Computed values

Si0.53B0.39La0.08OxNy glass (N/(N+O) = 0.45)
functional: r2SCAN
remark: a learned potential made the glass
εs: 6.78